Simulation summary

| formula | case | method | remark | result |
|---|---|---|---|---|
| amorphous SiO2 with 4.1 OH/nm² | reaction O-H* + HfI4 → O-HfI3* + HI at a full inhibitor layer of bis(dimethylamino)dimethylsilane (bound by SiMe2(NMe2)2 + H* → SiC4H12N* + C2H7N; 2.1 per nm²), less one molecule per cell,, surface cell area 1.45 nm², p = 10 Pa | transition-state theory on optB88-vdW//r2SCAN+rVV10 | not checked against measurements; an unconfirmed saddle; one patch of a glass that a learned potential made; the reference layer relaxed to a lower form; the separated products may be too high; the slab has a lower form; with estimated vibrations | base-10 logarithm of the per-site net rate in s⁻¹ at 150 °C, assuming no competing reactions 3.4; base-10 logarithm of the per-site net rate in s⁻¹ at 250 °C, assuming no competing reactions 2.6; base-10 logarithm of the per-site net rate in s⁻¹ at 350 °C, assuming no competing reactions 1.9 |
| amorphous HfO2 with 6.7 OH per nm² | reaction O-H* + Hf(NMe2)4 → O-Hf(NMe2)3* + HNMe2 (Hf(NMe2)4 = tetrakis(dimethylamido)hafnium) at a full inhibitor layer of butylamine (bound by BuNH2 + OH* → C4H10N* + H2O; 4.2 per nm²), 1.19 nm² cell, gas at 10 Pa | transition-state theory on rev-vdW-DF2//r2SCAN+rVV10 | not checked against measurements; a surface atom is drawn up, over an unknown barrier; an unconfirmed saddle; one patch of a glass that a learned potential made; with estimated vibrations | base-10 logarithm of the per-site net rate in s⁻¹ at 150 °C, assuming no competing reactions -28.8; base-10 logarithm of the per-site net rate in s⁻¹ at 250 °C, assuming no competing reactions -24.4; base-10 logarithm of the per-site net rate in s⁻¹ at 350 °C, assuming no competing reactions -21.3 |
| amorphous Si3N4 film surface with NH2 and NH site densities of 4.3 and 4.3 nm⁻², respectively | reaction N-H* + HfCp2Cl2 → N-Hf(C5H5)Cl2* + CpH (HfCp2Cl2 = dichlorobis(cyclopentadienyl)hafnium), surface cell area 1.16 nm², p = 10 Pa | transition-state theory on ωB97M-V//r2SCAN+rVV10 | r2SCAN+rVV10 missed its lab check on sticking probabilities; a higher saddle may lie on the way; its edge-sharing tetrahedra may be unusually reactive; one patch of a glass that a learned potential made; the adsorbed and transition states count from slightly different forms of the surface; the slab has a lower form; with estimated vibrations | base-10 logarithm of the per-site net rate in s⁻¹ at 150 °C, assuming no competing reactions -14.1; base-10 logarithm of the per-site net rate in s⁻¹ at 250 °C, assuming no competing reactions -11.8; base-10 logarithm of the per-site net rate in s⁻¹ at 350 °C, assuming no competing reactions -10.3; base-10 logarithm of the per-site net rate in s⁻¹ at 450 °C, assuming no competing reactions -9.2 |
| pristine Ru(0001) | reaction Ru(tmm)(CO)3 → Ru(tmm)(CO)2* + CO* (Ru(tmm)(CO)3 = tricarbonyl(trimethylenemethane)ruthenium) at a full inhibitor layer of thiophene (bound by thiophene → C4H4S*; 2.5 per nm²), surface cell area 1.57 nm², p = 10 Pa | transition-state theory on rev-vdW-DF2//r2SCAN+rVV10 | not checked against measurements; an unconfirmed saddle; the product can fall back, so it assumes a further step that takes 1 s; with estimated vibrations | base-10 logarithm of the per-site net rate in s⁻¹ at 150 °C, assuming no competing reactions -1.3; base-10 logarithm of the per-site net rate in s⁻¹ at 250 °C, assuming no competing reactions -1.4; base-10 logarithm of the per-site net rate in s⁻¹ at 350 °C, assuming no competing reactions -2.9 |
| amorphous Al2O3 with 7.2 OH/nm² | reaction O-[C3H9Si]* + MoO2Cl2 → O-MoOCl2(O[C3H9Si])* at a full inhibitor layer of (diethylamino)trimethylsilane (bound by SiMe3(NEt2) + H* → SiC3H9* + C4H11N; 2.7 per nm²), surface cell area 1.11 nm², p = 10 Pa | transition-state theory on r2SCAN+rVV10 | not checked against measurements; one patch of a glass that a learned potential made; the product can fall back, so it assumes a further step that takes 1 s; the slab has a lower form; with estimated vibrations | base-10 logarithm of the per-site net rate in s⁻¹ at 250 °C, assuming no competing reactions -9.6; base-10 logarithm of the per-site net rate in s⁻¹ at 400 °C, assuming no competing reactions -10.4; base-10 logarithm of the per-site net rate in s⁻¹ at 550 °C, assuming no competing reactions -11.1 |
| clean (100) surface of TiN | reaction W(CO)6 → W(CO)5* + CO* at a full inhibitor layer of butanethiol (bound by BuSH → C4H9S* + ½ H2; 5.6 per nm²), surface cell area 1.78 nm², p = 10 Pa | transition-state theory on r2SCAN+rVV10 | not checked against measurements; from a constrained structure, not a true saddle; its electronic state is in doubt; the final products' energy is unknown; the inhibitors move aside, over an unknown barrier; the reference layer relaxed to a lower form; with estimated vibrations | base-10 logarithm of the per-site net rate in s⁻¹ at 150 °C, assuming no competing reactions -62.7; base-10 logarithm of the per-site net rate in s⁻¹ at 250 °C, assuming no competing reactions -51.1; base-10 logarithm of the per-site net rate in s⁻¹ at 350 °C, assuming no competing reactions -43.2 |
| bare W(110) | reaction AlMe3 → C3H8Al* + H* (by C-H scission; AlMe3 = trimethylaluminium), 1.13 nm² cell, gas at 10 Pa | transition-state theory on optB88-vdW//r2SCAN+rVV10 | r2SCAN+rVV10 missed its lab check on sticking probabilities; a lower path may exist; with estimated vibrations | base-10 logarithm of the per-site net rate in s⁻¹ at 150 °C, assuming no competing reactions 4.5; base-10 logarithm of the per-site net rate in s⁻¹ at 250 °C, assuming no competing reactions 4.4; base-10 logarithm of the per-site net rate in s⁻¹ at 350 °C, assuming no competing reactions 4.4; base-10 logarithm of the per-site net rate in s⁻¹ at 450 °C, assuming no competing reactions 4.4 |
| amorphous TiO2 with 4.1 OH/nm² | reaction [C2H5O]* + Ru(tmm)(CO)3 → [C2H5O]Ru(tmm)(CO)2* + CO (Ru(tmm)(CO)3 = tricarbonyl(trimethylenemethane)ruthenium) at a full inhibitor layer of ethanol (bound by EtOH + OH* → C2H5O* + H2O; 4.1 per nm²), less one molecule per cell,, surface cell area 1.46 nm², p = 10 Pa | transition-state theory on optB88-vdW//r2SCAN+rVV10 | not checked against measurements; an unconfirmed saddle; one patch of a glass that a learned potential made; with estimated vibrations | base-10 logarithm of the per-site net rate in s⁻¹ at 150 °C, assuming no competing reactions -10.7; base-10 logarithm of the per-site net rate in s⁻¹ at 250 °C, assuming no competing reactions -8.9; base-10 logarithm of the per-site net rate in s⁻¹ at 350 °C, assuming no competing reactions -7.6 |